Simulation summary

Formula; System; Method; Remark; Harmonic wave number of the lowest-energy mode in the band [1/cm]; max. harmonic freq. in the band [1/cm]
Q³ α-cristobalite SiO2(101) surface (4.9 SiOH nm⁻²); "band of the bend of CH bonded to two C and Hf (the 6th highest in wavenumber of 6 such; 6 modes per cell) at the reacting site after the step O-H* + HfCp2Cl2 → O-Hf(C5H5)2Cl* + HCl, lateral cell size 1.6 nm²"; r2SCAN+rVV10; "such values missed their lab check in r2SCAN+rVV10; the product may have lower forms"; 815; 865